(110) Al2NiIr2Ru3 surface (P4/mmm), 5.8 Å film by optB88-vdW (remark: doubtful: it includes the strain energy of another functional's geometry) → surface energy σ 2.75 J/m²